* orthorhombic Ag1 Nb1 O2 S1 (No. 46): DFT-PBE effective mass of electrons 1.56 m_e